Calculated properties

[DFT (r2SCAN)] Sr6Y2Al4O15 (C2): r²SCAN bandgap excluding SOC = 4.82 eV
[r2SCAN+rVV10] rock-salt GdAs: occupied As 4p band centre relative to EF = -2.09 eV
[r2SCAN+U] Mg2FeNb2O8 (C2/c): K0 = 143 GPa
[DFT (r2SCAN)] AgP3O8 (C2/m): shortest P–O distance = 1.47 Å, shortest Ag–O distance = 2.21 Å
[r2SCAN+U] K2MnW3O12 (R-3m): E_form = -2.2 eV/atom
[r2SCAN+rVV10] Ba8Rh3Ag (R-3m): number of 5p electrons per barium atom in filled states = 6.0, occupied Ba 5p band centre relative to EF = -13.85 eV, number of 4d electrons per rhodium atom in filled states = 9.1, occupied Rh 4d band centre relative to EF = -1.55 eV, number of 4d electrons per silver atom in filled states = 9.9, occupied Ag 4d band centre relative to EF = -5.20 eV
[r2SCAN+U] Sr2CrHfO6 (I4/m): me* in the ab plane = 0.51 m₀
[DFT (r2SCAN)] Na3CrV2Se6 (C2/m): E_above_hull = 3 meV/atom, atomization energy per atom = 3.73 eV/atom, mass per unit volume = 4.61 g/cm³
[DFT (r2SCAN)] Sr2Sc2Sn2O (I4/mmm): optical absorption per unit volume of a small spherical particle in water between 400 and 700 nm = 15 μm²/μm³, optical absorption per unit volume of a small spherical particle in water between 700 and 1350 nm = 5.6 μm²/μm³
[DFT (r2SCAN)] GdTcSi (P4/nmm): ρ × λ (worst axis) = 495 ×10⁻¹⁶ Ω m²
[r2SCAN+rVV10] Rb3K2InI6 (C2/m): avg. Bader vol. (Rb) = 30.4 Å3, avg. Bader vol. (K) = 23.1 Å3, avg. Bader vol. (In) = 33.9 Å3, avg. Bader vol. (I) = 61.7 Å3
[r2SCAN+rVV10] Na3PoS2 (Ibam): E_form = -1.0 eV/atom
[r2SCAN+rVV10] Ca2In3Bi3 (Pmmm): In–In nearest-neighbor distance = 3.25 Å, shortest Ca–Bi distance = 3.32 Å, shortest In–Bi distance = 3.40 Å
[DFT (r2SCAN)] YMgPd2 (Fm-3m): unscreened Drude plasma frequency ħω_p = 6.30 eV, position of the lowest plasmon resonance = 11.34 eV, LSPR quality factor −ε′/ε″ (λ = 633 nm) = 0.98, solar absorptance αs (opaque) = 28 %, fraction of daylight transmitted by a 10-nm-thick film = 53 %, average interband dielectric loss factor ε″ over the 800–2500 nm band = 22
[DFT (r2SCAN)] Pd3Au8 (C2/m): electronic density of states N(EF) with SO coupling = 0.28 per eV per atom
[hybrid DFT (HSE06)] Ba3Al2Sn3 (Cmcm): calculated Eg (with SOC) = 0.00 eV
[hybrid DFT (HSE06)] Be4TeO7 (F-43m): calculated energy gap = 3.5 eV
[DFT (r2SCAN)] HfCu4Ag (F-43m): ħω_p = 4.47 eV, rms Fermi velocity ⟨v_F²⟩^(1/2) = 4.26 ×10⁵ m/s, bulk resistivity × electron mean free path = 11.1 ×10⁻¹⁶ Ω m²
[r2SCAN+rVV10 shifted to the HSE06 gap] Au2SnF8 (P-1): refractive index n at 30° from [010] (λ = 589 nm) = 1.63, refractive index at 589 nm at 22° to the c axis = 1.86, real part of the refractive index at 589 nm with the electric field 40° off the a axis = 2.29
[DFT (r2SCAN)] MoMn4Al (F-43m): Mn–Mn nearest-neighbor distance = 2.41 Å, shortest Mn–Al distance = 2.84 Å, shortest Mo–Mn distance = 2.84 Å
[DFT (r2SCAN)] Sc4Co3Rh (Pmmm): mean atomic volume = 16 Å³ per atom
[r2SCAN shifted to the HSE06 gap + SOC] CsCl-type CsAu: refractive index in the long-wavelength limit = 2.47, electronic contribution to the dielectric constant = 6.12, optical constant n at 589 nm = 3.08, direct absorption onset at α = 1 μm⁻¹ = 1.60 eV, calculated onset–gap separation (E_onset − E_gap) = 0.47 eV, direct absorption onset at α = 10 μm⁻¹ = 2.22 eV
[r2SCAN+rVV10] C8H8Cl2N2 (P2_1/c): avg. Bader vol. (C) = 9.5 Å3, avg. Bader vol. (H) = 5.5 Å3, avg. Bader vol. (N) = 13.8 Å3, avg. Bader vol. (Cl) = 33.9 Å3
[DFT (r2SCAN)] NiAuGa (C2/m): ρ × λ (worst axis) = 17.1 ×10⁻¹⁶ Ω m²
[DFT (r2SCAN)] Pd5Si (C2/m): elastic constant C11 = 260 GPa, elastic constant C12 = 137 GPa, elastic constant C13 = 139 GPa, elastic constant C22 = 230 GPa, elastic constant C23 = 159 GPa, elastic constant C33 = 237 GPa
[r2SCAN+U] Rb4Ni3F10 (I4/mmm): mean atomic volume = 15 Å³ per atom
[DFT (r2SCAN)] ZrTiGa6 (P4/mmm): absolute value of eQV_zz/h at the titanium nucleus = 2.61 MHz, position of the highest-frequency peak in the titanium NQR spectrum = 0.558 MHz
[DFT (r2SCAN)] NbWNi6 (Pmm2): ε1 at 633 nm = 11, imaginary permittivity ε″ at 633 nm = 37
[DFT (r2SCAN)] Zr2Rh3Si4 (Cmce): mass per unit volume = 7.44 g/cm³
[DFT (r2SCAN)] Sr2Ir2InSn3 (Cm): ħω_p = 3.92 eV, rms Fermi velocity ⟨v_F²⟩^(1/2) = 5.66 ×10⁵ m/s, bulk resistivity × electron mean free path = 19.1 ×10⁻¹⁶ Ω m², min. plasma freq. = 3.18 eV, largest intraband plasma frequency = 4.82 eV, product of resistivity and electron mean free path along the most favourable axis = 13.4 ×10⁻¹⁶ Ω m²
[DFT (r2SCAN)] YSc5Ga6 (Immm): ρ × λ (worst axis) = 21.4 ×10⁻¹⁶ Ω m²
[DFT (r2SCAN)] U3Pt4 (R-3): g(EF) = 1.33 per eV per atom